A complex of germanium at the aluminum position and zirconium at the aluminum position in α-alumina in R3̄c (charge +1, spin 1/2, about C3 symmetry, nucleus: O with 2 Al at 1.82 to 1.83 Å and 1 Zr at 2.08 Å, 2.34 Å from the atom with the most spin, mean of 3 alike) was studied in PBEsol on HSE06 geometries (remark: this charge is never the stable one; the sign means little, as η is near 1), where its ¹⁷O quadrupole coupling constant equals -2.33 MHz.
The ligand transfer F* + AlH(CH3)2 → H* + AlF(CH3)2, which hands H to a top Ga atom (originally bonded to 5 F) on GaF3(01-12) at its fivefold site (2.01 nm² cell) was studied in r2SCAN+rVV10 (remark: the saddle covers only a later part of the step; the saddle may be that of another motion), where its interatomic H-Ga distance in the activated complex (bond made by the reaction) equals 1.53 angstrom, its interatomic Al-F distance in the activated complex (bond made by the reaction) equals 2.62 angstrom, its aluminum-hydrogen distance in the transition-state geometry, for the bond that breaks equals 3.29 angstrom, its fluorine-gallium distance in the transition-state geometry, for the bond that breaks equals 2.03 angstrom and its lower-bound estimate of the imaginary harmonic frequency at the transition state equals 53 cm^-1.
an MFM capacitor at 0 V (ferroelectric: Pca21 Hf₀.₅Zr₀.₅O₂ (111), both electrodes: Ir (111)) (6 cation planes thick, ordered alloy, fcc Ir strained to fit the film, abrupt single-domain model, polarization counted from cubic fluorite, with 1/2 O added for each outermost cation at its top interface, polarized toward the top interface, planes counted from the interface that the polarization points away from) was studied in r2SCAN+rVV10 (remark: not checked against measurements), where its plane-resolved DOS at E = EF in cation plane no. 1 equals 0.046 per eV per cation, its plane-resolved DOS at E = EF in cation plane no. 2 equals 0.0027 per eV per cation, its plane-resolved DOS at E = EF in cation plane no. 3 equals 0.00015 per eV per cation, its plane-resolved DOS at E = EF in cation plane no. 4 equals 8.9e-05 per eV per cation, its plane-resolved DOS at E = EF in cation plane no. 5 equals 0.0018 per eV per cation and its plane-resolved DOS at E = EF in cation plane no. 6 equals 0.035 per eV per cation.
Within RPBE ΔSCF on r2SCAN+rVV10 geometries, a C atom (bonded to H, C and N, and to Ni of the surface) of intact adsorbed pyrrole on bare NiSi(010), in the setting Pnma, whose b is the shortest axis (coverage 0.89 per nm²) (remark: not checked against measurements; the thin slab distorts; the surface is metastable, as it has a lower form) is found to have a core-level C 1s binding-energy shift (relative to C bonded to H, N and C in gaseous pyrrole, after adding the adsorbate-free surface's work function) of -0.71 eV.
wurtzite Zn0.67Mg0.33O with Sc on 12.5% of the cation sites and compensating vacancies on 6.25% of the cation sites (stress-free, one quasi-random Zn23Mg16Sc6O48 cell, single domain) was studied in r²SCAN (remark: the same calculation in r2SCAN+rVV10 missed its lab check; uncertain, as one strain is very soft; functionals disagree widely), where its piezoelectric strain coefficient d33 equals 58.3 pm/V.
Within DD-PBE0 on HSE06 geometries, a titanium interstitial in Ge (germanium) (at the measured lattice, charge +1, spin 3/2, about Td symmetry, nucleus: Ge with 4 Ge at 2.43 to 2.52 Å and 1 Ti at 2.57 Å, 2.57 Å from the atom with the most spin, mean of 4 alike) (remark: the isotropic part lacks core polarization) is found to have an isotropic hyperfine coupling A_iso of the ⁷³Ge nucleus of 1.65 MHz and a ⁷³Ge anisotropic hf coupling A_aniso (A∥ = A_iso + 2A_aniso) of -0.21 MHz.
A nitrogen interstitial in InAl₃P₄ (indium aluminum phosphide) in P4̄3m (atomically ordered alloy) was studied in G0W0 from r2SCAN + r2SCAN relaxation energies (remark: a lower state may be missing; the host's gap may be too narrow; not converged with the cell's size; not checked against measurements), where its ε(+/0) − Ev equals 0.89 eV and its ε(0/-) − Ev equals 1.48 eV.
Fe on Ga's site next to interstitial N in wurtzite GaN in P63mc (net spin 3 μB at charge +1 and 4 μB at charge 0, in a metastable form at charge +1) was studied in DD-r2SCAN + one-dimensional multiphonon theory with HSE06 coupling (remark: may be a broken-symmetry spin state; such values missed their lab check badly, and real capture can be far faster), where its direct multiphonon-emission cross section for valence-band hole capture at room temperature, q = 0 equals 7.6e-21 cm².